Computed values

w-aluminium nitride, point defect Mg_{i}, neutral charge state
functional: HSE06 (partly with r2SCAN force constants) + T-matrix
remark: not checked against measurements
lowest frequency of resonant phonon scattering, identified from phase shifts, sharp or broad: 4.3 THz

HfSi(210) surface reaction SiClF2* → SiClF* + F* (Si-terminated slab, cell edges b < c < a)
functional: harmonic transition-state theory on rev-vdW-DF2
remark: this method missed its lab check on barriers
lg(k_fwd/s⁻¹) at 200 °C: 9.9
lg(k_fwd/s⁻¹) at 300 °C: 10.4
lg(k_fwd/s⁻¹) at 400 °C: 10.8
log10 of the reverse reaction rate per site in s⁻¹ at unit coverages and 300 °C: 9.9